| formula | case | method | remark | stable charge across the gap of In0.5Ga0.5As [e] |
|---|---|---|---|---|
| Al$_2$O$_3$/In$_{0.5}$Ga$_{0.5}$As(110) interface with a nearby oxygen vacancy | 0.8 Å into the amorphous Al2O3 from interface 2, the lower (110) face of In0.5Ga0.5As against Al2O3, at a site bonded to 2 Al + 1 Ga | HISS | one site in one model; shallow levels aren't counted; includes a wider rearrangement of the stack | 0.00 |
| a Ga vacancy near the interface of pseudomorphic In0.5Ga0.5As on InP(001) | 8.1 Å into the In0.5Ga0.5As from interface 1, at a site bonded to 4 As | HSE | one site in one model; shallow levels aren't counted; the defect moves or rebonds away from this site | 1 |